Compound & Symmetry & Method & Remark & Result \\
\hline
BaTi2SnO6 & Fm-3m & SevenNet-0 (machine-learned potential) & without LO-TO splitting & top zone-centre optical mode 747 cm^-1 \\
body-centered cubic Ag & - & LDA & - & average DOS within approximately ±0.2 eV of the Fermi level 0.287 states/eV per atom; mean magnitude of the group velocity on the Fermi surface 13.61 10⁵ m/s \\